DFT results

Hf₂BN (Cmcm) was studied in Ziman's formula (on r2SCAN's electron-phonon coupling, with PBEsol's spin-orbit correction), where its temperature coefficient of the phonon-limited resistivity at 300 K (r2SCAN, with any spin-orbit correction) equals 0.419 % per K. Y₂SnTe (P4/mmm) was studied in r2SCAN+rVV10, where its ΔH_f equals -1.28 eV atom⁻¹. Within r2SCAN, CaLa₄Si₃O₁₃ (P3̄) is found to have a shear modulus of elasticity of 54 GPa and a Young's modulus E of 141 GPa. Pr2NiMnO6 (P21/c) was studied in r2SCAN+U, where its bulk modulus B equals 171 GPa. Within r2SCAN+rVV10, the (103) surface plane of Nb₆MoRu (I4/mmm) is found to have a work function φ of 3.90 eV. Within HSE06 with spin-orbit coupling where it matters, at 300 K, ZnIn₂GeAs₄ (I4̄2m) is found to have a density of states effective mass for electrons m_de with the HSE06 hybrid functional of 0.04 m_e. ZrTi₂Bi (Cmcm) was studied in r2SCAN+rVV10, where its magnetic moment per atom equals 0.00 μB/atom. Sr₄Ta₂O₉ (P3̄c1) was studied in r2SCAN, harmonic, where its softest optical mode frequency at the Γ point (r2SCAN, negative for an unstable mode) equals 52 cm^-1, its r2SCAN maximum zone-center phonon frequency without the nonanalytic correction equals 758 cm^-1, its lowest r2SCAN phonon frequency at zone-boundary points q = G/2 (negative if imaginary) equals 16 cm^-1, its r²SCAN minimum phonon frequency (negative if imaginary, otherwise set to 0) equals 0 cm^-1, its phonon cutoff frequency from r2SCAN equals 758 cm^-1 and its average phonon frequency ⟨ω⟩ calculated with r2SCAN equals 311 cm^-1. Zn₃In₂S₆ (R3) was studied in r2SCAN+rVV10, where its bulk modulus B equals 53 GPa. Within r2SCAN with the gap of HSE06, with independent particles, Ba₂Cu₂O₃ (C2/m) is found to have a film k at 532 nm of 0.00 and a Re(ñ) of the film at 532 nm of 2.06. ZnInAsTe (R3m) was studied in strained cells' stresses (r2SCAN), where its longitudinal modulus used as AMSET input equals 88 GPa. Ruddlesden-Popper Sr₃Fe₂O₆ was studied in r2SCAN, where its maximum local moment m_max equals 3.57 Bohr magnetons, its saturation magnetization equals 0.00 T and its E(lowest non-FM order) − E(FM) equals -265 meV per magnetic atom. Sc3Se (Cmcm) was studied in r2SCAN, from the Fermi surface, where its direction-averaged plasma frequency equals 1.98 eV. nickel orthotitanate (Ni₂TiO₄) (Fd3̄m) was studied in r2SCAN, where its calculated energy gap equals 2.02 eV. vanadium(II) oxide (VO) (Pmmn) was studied in r2SCAN, where its crystallographic density D_x equals 5.72 g/cm³, its formation energy with respect to competing phases equals 35 meV/atom and its energy of cohesion equals 5.98 eV atom⁻¹. Experiment gives VO (Fm-3m) a density of 5.758 g/cm³. Experiment gives VO (cubic, Fm-3m) a cohesive energy of 6.1555 eV per atom (0 K). spodumene (LiAlSi₂O₆) was studied in r2SCAN, where its magnetic moment per atom equals 0.00 μB/atom. Within r2SCAN with the gap of HSE06, with independent particles, CaBe₂N₂ (I4/mcm) is found to have a max. principal RI (λ = 1310 nm) of 2.17. Within r2SCAN, Ta2Mn (I4/mmm) is found to have a width of the spectral range with hyperbolic behavior of 0.00 eV, a metric chroma (C*) of 2, a CIELAB L* of 82, an a* (+ red, − green) of 0.00, a colour coordinate b* of -2 and a smallest principal plasma frequency ħω_p of 3.95 eV. Within r2SCAN, Ni6GaAs (P4/mmm) (wavelength: 1240, thickness: 10) is found to have a smallest principal plasma frequency ħω_p of 2.02 eV, a ratio of the second-largest to the largest principal plasma energy of 1, a reflectance at 1240 nm of 69 %, a plasmonic quality factor −ε_1/ε_2 at 1240 nm of 0.00, a CIELAB L* of 86 and an a* (+ red, − green) of -1. Hf2PdSb3 (P-4m2) was studied in r2SCAN, where its bulk modulus B equals 110 GPa. chalcopyrite copper aluminium disulphide (temperature: 300, mass of: Cu, mass: 27.0) was studied in Boltzmann equation in r2SCAN, with Cu's mass set to 27, where its orientation-averaged phonon thermal conductivity at 300 K from the Boltzmann transport equation using r²SCAN and a modified mass for one element equals 12.91 W/m-K, its r2SCAN Boltzmann-transport lattice thermal conductivity κ_l along the best-conducting direction at 300 K after mass substitution on one element equals 13.44 W/m-K, its smallest principal component of the lattice thermal conductivity tensor at 300 K from the Boltzmann transport equation with r²SCAN and a modified mass for one element equals 12.64 W/m-K, its ratio of κ_ph along the most conductive direction to that along the least conductive at 300 K with one element assigned a different mass (Boltzmann transport, r²SCAN meta-GGA) equals 1.06, its r2SCAN BTE isotope-pure κ_ph at T = 300 K, averaged over directions, with one element assigned a different mass equals 12.95 W/m-K and its average frequency-normalised phonon broadening at 300 K from Boltzmann transport in r2SCAN with a modified mass for one element equals 1.84 %. The (211) surface plane of LaPd₃S₄ (Pm3̄n) was studied in r2SCAN, where its work function φ equals 4.85 eV. Within Meep, on PBEsol, TaSiAs (P4/nmm) (gap: HSE06, wavelength: 365, period: 100, width: 30, height: 150) is found to have a polarization extinction ratio (PER) of the wire grid at 365 nm of 45.3 dB and a wire grid polarizer transmission (365 nm) of 61 %. HfTaSe (P4/nmm) was studied in r2SCAN+rVV10, where its calculated energy gap equals 0.00 eV.